Calculations on gaseous LaCl2(OMe)⁺ (doublet, cation of: dichloro(methoxo)lanthanum) with ωB97X-D3(BJ) yield a La–Cl interatomic distance (central atom to ligand) of 2.519 Å, an internuclear separation R(La–O) of 2.468 Å, a Cl-La-Cl bond angle of 110 deg, a narrowest Cl–La–O angle of 89 deg and a θ_max(Cl–La–O) of 91 deg.

With ωB97X-D3(BJ), we obtain for gaseous LaCl2⁻ (singlet, anion of: lanthanum dichloride) a La–Cl interatomic distance (central atom to ligand) of 2.641 Å and a Cl-La-Cl bond angle of 127 deg.

With PBE0-D3(BJ), we obtain for gaseous LaCl3(NHMe2) a La-L bond length (L bound through Cl) of 2.615 Å, a La-L bond length (L bound through N) of 2.578 Å, an IAO charge on the central La of 1.12 e and a QTAIM charge on the central La of 2.09 e.

With PBE0-D3(BJ), we obtain for gaseous LaCl2(NEt2) a La-L bond length (L bound through Cl) of 2.620 Å, a La-L bond length (L bound through N) of 2.201 Å, an IAO charge on the central La of 1.14 e and a QTAIM charge on the central La of 2.05 e.

With PBE0-D3(BJ), we obtain for gaseous LaCl2(NHMe) a La-L bond length (L bound through Cl) of 2.622 Å, a La-L bond length (L bound through N) of 2.198 Å, an IAO charge on the central La of 1.19 e and a QTAIM charge on the central La of 2.07 e.

Calculations on gaseous LaCl3 with PBE0-D3(BJ) yield a La-L bond length (L bound through Cl) of 2.573 Å, an IAO charge on the central La of 1.20 e and a QTAIM charge on the central La of 2.11 e.

With ωB97X-D3(BJ), we obtain for gaseous LaCl3⁻ (doublet, anion of: lanthanum trichloride) a La–Cl interatomic distance (central atom to ligand) of 2.670 Å and a Cl-La-Cl bond angle of 116 deg.

With PBE0-D3(BJ), we obtain for gaseous LaCl2(NHtBu) a La-L bond length (L bound through Cl) of 2.612 Å, a La-L bond length (L bound through N) of 2.206 Å, an IAO charge on the central La of 1.17 e and a QTAIM charge on the central La of 2.07 e.

Calculations on gaseous LaCl⁺ (doublet, cation of: lanthanum monochloride) with ωB97X-D3(BJ) yield an internuclear separation R(La–Cl) of 2.486 Å.

Calculations on gaseous LaCl2Br⁻ (doublet, anion of: bromodichlorolanthanum) with ωB97X-D3(BJ) yield a La–Cl interatomic distance (central atom to ligand) of 2.668 Å, an internuclear separation R(La–Br) of 2.818 Å, a narrowest Br–La–Cl angle of 117 deg, a θ_max(Br–La–Cl) of 118 deg and a Cl-La-Cl bond angle of 116 deg.

With ωB97X-D3(BJ), we obtain for gaseous LaCl3(PH3)⁺ (doublet, cation of: trichloro(phosphine)lanthanum) a La–Cl interatomic distance (central atom to ligand) of 2.589 Å, an internuclear separation R(La–P) of 3.161 Å, a min ∠Cl-La-Cl of 96 deg, a maximum Cl-La-Cl angle of 97 deg, a narrowest Cl–La–P angle of 59 deg and a θ_max(Cl–La–P) of 60 deg.